{"compound": "tetragonal Pt4Cu5(001) slab", "space_group": "I4/mmm, #139", "system": "film 5.7 angstroms in thickness", "method": "WC", "work function [eV]": 5.2}
{"compound": "hexagonal Mg4IrPtSi2(11-20) slab", "space_group": "P-6m2, #187", "system": "film 10.5 angstroms in thickness", "method": "LDA", "work function [eV]": 4.1}
{"compound": "tetragonal Pt8Ge(100) slab", "space_group": "I4/mmm, #139", "system": "film 8.3 angstroms in thickness", "method": "PBEsol", "work function [eV]": 5.2}
{"compound": "monoclinic La8AgCu2(110) slab", "space_group": "C2/m, #12", "system": "film 9.9 angstroms in thickness", "method": "r²SCAN", "work function [eV]": 2.6}
{"compound": "IrCo2Cu2Al5", "space_group": "C2/m", "system": "(010) surface, 8.0 Å film", "method": "HSE06", "work function [eV]": 4.7}
{"compound": "Mn3Ga2Al2", "system": "thin film exposing the (100) face, roughly 8 angstroms thick, using the ordered phase's crystallographic axes, outermost aluminum atoms replaced by indium", "method": "r²SCAN", "remark": "doubtful", "work function [eV]": 4.5}
{"compound": "tetragonal LaPdCuSn2(100) slab", "space_group": "P4/nmm, #129", "system": "film 6.7 angstroms in thickness", "method": "PBEsol", "work function [eV]": 4.0}
{"compound": "Hf3RhCo2Al3", "system": "thin film exposing the (10-10) face, roughly 12 angstroms thick, using the ordered phase's crystallographic axes, outermost hafnium atoms replaced by zirconium", "method": "PBEsol", "work function [eV]": 3.9}